Calculated properties

orthorhombic ordered Zr₀.₅Ti₁.₅N (space group Imma) / r²SCAN / formation energy from the elements: -1.42 eV per atom